1. AsNbNi in #62: r2SCAN E_form -0.6 eV/atom
2. RbCdSb in P63/mmc: r2SCAN+rVV10 E_form -0.5 eV/atom
3. Au2KRb in #141: PBE E_form -0.3 eV/atom
4. NiSi3Ti3 in #12: r2SCAN E_form -0.8 eV/atom
5. Ta3NbB4S2 in P3m1: r2SCAN+rVV10 E_form -0.9 eV/atom
6. Si3Ti2W3 in #193: r2SCAN E_form -0.4 eV/atom
7. BeSiSr in #194: PBE E_form -0.3 eV/atom
8. MgNiTc2O6 in R3: r2SCAN+U E_form -1.9 eV/atom
9. Co3ZnH in Pm-3m: r2SCAN E_form 0.1 eV/atom
10. ThFeP2 in P4/nmm: r2SCAN E_form -1.0 eV/atom
11. Na2H2S3O10F2 in P2/c: r2SCAN+rVV10 E_form -1.7 eV/atom
12. BiTe2 in #12: r2SCAN+rVV10 E_form -0.2 eV/atom
13. CaPt in Pm-3m: r2SCAN E_form -0.9 eV/atom
14. BaHgPt in #62: r2SCAN E_form -0.7 eV/atom
15. Cu2MgSnSe4 in I-42m: HSEsol E_form -0.7 eV/atom
16. Rb5Ni4O9 in Imm2: r2SCAN E_form -1.2 eV/atom